Calculated properties

| Formula | Space group | System | Theory | Remark | Result |
|---|---|---|---|---|---|
| hcp titanium | - | - | DFT-r2SCAN | - | average DOS within approximately ±0.2 eV of the Fermi level 0.903 states/eV per atom; mean magnitude of the group velocity on the Fermi surface 3.019 10⁵ m/s |
| face-centered cubic copper | - | (311) surface, 17.0 Å thick | DFT (LDA) | - | average DOS within approximately ±0.2 eV of the Fermi level 0.288 states/eV per atom |
| monoclinic TiLa₂MgO₆ | P2₁/c | (010) surface, 5.7 Å thick | DFT-PBE | - | electron affinity χ 1.89 eV |
| monoclinic W₂Nb₂S₅Te₃ | Cm | - | PBE+D3(BJ) | - | ΔEf -0.75 eV/atom |
| trigonal AlGa₂N₃ | P3m1 | (11-20) surface, 9.5 Å thick | DFT-PBEsol | - | surface energy γ 2.09 J m-2 |
| tetragonal AlGa₂InAs₄ | P-4m2 | neutral vacancy on the As sublattice (VAs) (next to 2 Ga and 2 In), 64-site supercell | DFT-PBEsol | doubtful: the moment doesn't fit the electron count, so bands are partly filled on this k-mesh | total spin moment ms of the cell 0.643 μB; largest on-site spin moment 0.044 μB |
| monoclinic VWNb₂O₈ | P2/m | F substitutional on O (F(O)) (next to 1 Nb and 2 V), 6.25% F substitution | DFT-r2SCAN | doubtful: the cells may differ in a second way, such as a distortion that only some of them made, so their differences needn't come from the stated change | average DOS within approximately ±0.4 eV of the Fermi level 0.352 states/eV per atom; spin polarization ratio near the Fermi energy 18.78 %; total spin moment ms of the cell 0.779 μB; largest on-site spin moment 0.399 μB |
| orthorhombic copper aluminum dioxide (CuAlO₂) | Pna2₁ | (100) surface, 10.4 Å thick | PBEsol+U | - | electron affinity χ 4.17 eV |
| rhombohedral ZrHf₃C₄ | R-3m | neutral vacancy on the C sublattice (VC) (next to 3 Hf and 3 Zr), 32-site supercell | PW91 | - | average DOS within approximately ±0.4 eV of the Fermi level 0.194 states/eV per atom |
| cubic zirconium nitride fluoride (ZrNF) | F-43m | (110) surface, 7.3 Å thick | DFT-PBE | - | computed band gap 3.24 eV |
| orthorhombic Sn₄Au | Ccce | (110) surface, 5.7 Å thick | PET-MAD-S 1.6 (machine-learned potential) | - | surface energy γ 0.32 J m-2 |
| hexagonal gallium mononitride | - | Ta substitutional on Ga (TaGa), (0001)-oriented, in-plane biaxial strain of +0.75%, 1 of 18 sites doped | DFT-r2SCAN | doubtful: the moment doesn't fit the electron count, so bands are partly filled on this k-mesh | total spin moment ms of the cell 1.482 μB; largest on-site spin moment 0.474 μB |